DFT results

DD-r²SCANH predicts that CsS2Y (space group R-3m) has a computed Eg^dir of 4.317 eV.
PET-OMAD-S (machine-learned potential) gives D0a Cu3Ti (-1% uniaxial strain along [010]) (remark: without LO-TO splitting) a top zone-centre optical mode of 270 1/cm.
PBEsol gives CSiTa2 (space group R-3m) a resistivity–mean free path product in the basal plane of 6.817 10⁻¹⁶ Ω m² and a ρ0 × λ (∥ c) of 8.492 10⁻¹⁶ Ω m².
mBEEF gives Al4CuSi (space group I41/amd) a computed energy gap of 0.0 eV.